Computed values

Crystal, Space group, System, experiment, Theory, Remark, Result
ordered MoS0.5Te1.5, "C2/m, No. 12", "2D sheet, 2-layer-thick film", -, LDA, -, calculated direct band gap 1.057 eV
Al2Fe6B, "P-62m, No. 189", "neutral Fe-on-Al antisite (Fe_Al), 27-atom simulation cell, with respect to the elemental phases", -, r²SCAN, -, E_form 1.1 eV
AgP2BiSe6, "R-3, No. 148", "2D sheet, 2-layer-thick film", -, LDA, -, electron affinity 4.4 eV
Cu3AgTi2, "P3m1, No. 156", "(11-20) facet, slab thickness = 5.4 Å", -, HSE06, -, "near-Fermi-level density of states (DOS, window half-width ≈ 0.2 eV) 0.559 states/eV per atom"
Ru3Nb2Y, "P4/mmm, No. 123", "(110) facet, slab thickness = 8.9 Å", -, MS1, -, "near-Fermi-level density of states (DOS, window half-width ≈ 0.2 eV) 0.755 states/eV per atom"
cubic PdSe2, -, "Mn-for-Pd substitution (Mn_Pd), on 1 of 8 sublattice sites", -, r²SCAN, -, substitution energy 0.2 eV
Cu5As2O10, "P-1, No. 2", -, -, SOGGA11-X, -, calculated max. energy gap near EF 5.470 eV; calculated highest occupied to lowest unoccupied eigenvalue gap 5.470 eV; maximum local spin moment 0.806 μB
PtB, -, "film, in (11-20) orientation,, thickness of about 9 Å, with substitution of the outermost Pt by Ni", -, PBEsol, -, "near-Fermi-level density of states (DOS, window half-width ≈ 0.2 eV) 0.226 states/eV per atom"
ZnSc3N, "R-3c, No. 167", -, -, PBEsol, -, ΔHf -1.1 eV/atom
YCaSe2, "P4/mmm, No. 123", "Pb-for-Ca substitution (Pb_Ca), on 1 of 8 sublattice sites", -, r²SCAN, -, substitution energy 3.9 eV
TeAsCl, -, "neutral Te vacancy in a sheet, 36-atom cell", -, PBEsol, doubtful, ionization energy 6.1 eV
ordered YTe0.5Se0.5, "P4mm, No. 99", "Br-for-Te substitution (Br_Te), on 1 of 8 sublattice sites", -, HSE06, -, "near-Fermi-level density of states (DOS, window half-width ≈ 0.4 eV) 0.400 states/eV per atom"
Al6PtLa2Si4, "R-3m, No. 166", "Sn-for-Si substitution (Sn_Si) (site 1 of 2), on 1 of 16 sublattice sites", -, PET-OMAD-S (machine-learned potential), -, substitution energy 0.4 eV
YLaO3, "R-3, No. 148", -, -, MACE-MPA-0 (machine-learned potential), -, modulus of rigidity (Hill average) 47.29 GPa; E_Hill 125.0 GPa; stiffness matrix element C11 213.2 GPa; stiffness matrix element C12 111.2 GPa; stiffness matrix element C13 75.77 GPa; stiffness matrix element C33 137.9 GPa
Al5Rh4Nb, "P4/mmm, No. 123", -, -, PBEsol, -, bulk modulus B0 196 GPa
Ca3Au8Si3, P-1, "neutral Au vacancy (site 2 of 4), 28-atom cell", -, PBEsol, -, "near-Fermi-level density of states (DOS, window half-width ≈ 0.4 eV) 0.388 states/eV per atom"
SnAu2In2, "P2_1/m, No. 11", -, -, PBEsol, -, "near-Fermi-level density of states (DOS, window half-width ≈ 0.2 eV) 0.329 states/eV per atom"
Zn5AgSc4, "P4/mmm, No. 123", "neutral interstitial H atom (H_i), simulation box of 40 atoms", -, PBEsol, -, "near-Fermi-level density of states (DOS, window half-width ≈ 0.4 eV) 0.648 states/eV per atom"
Zr4ScSe8, "R-3m, No. 166", "neutral native Sc interstitial (Sc_i), simulation box of 26 atoms", -, EV93, -, "near-Fermi-level density of states (DOS, window half-width ≈ 0.4 eV) 0.492 states/eV per atom"
Ga2Na2GeS6, "Fdd2, No. 43", "Pb-for-Ge substitution (Pb_Ge), on 1 of 4 sublattice sites", "undoped Ga2Na2GeS6 (orthorhombic, Fdd2): band gap = 3.29 eV", HSE06, -, calculated max. energy gap near EF 2.834 eV; calculated highest occupied to lowest unoccupied eigenvalue gap 2.834 eV
Heusler Co2MnGe, -, "Pd-for-Ge substitution (Pd_Ge), on 1 of 8 sublattice sites", -, PBEsol, -, "near-Fermi-level density of states (DOS, window half-width ≈ 0.4 eV) 0.574 states/eV per atom; spin polarisation of the electronic states near the Fermi level 43.67 %; M_tot per cell 36.69 μB; maximum local spin moment 2.952 μB"
ZnAg5CuO8, "Immm, No. 71", -, -, r²SCAN, -, average volume per atom 15 Å3/atom
EuLi2GeS4, "I-42m, No. 121", "(100) facet, slab thickness = 6.5 Å", -, PET-OMat-S (machine-learned potential), -, surface energy σ 0.3 J m-2
CuMn4S8, "F-43m, No. 216", "(001) facet, slab thickness = 4.6 Å", -, r²SCAN, not the ground state, "near-Fermi-level density of states (DOS, window half-width ≈ 0.2 eV) 0.290 states/eV per atom; spin polarisation of the electronic states near the Fermi level 99.58 %; maximum local spin moment 3.468 μB"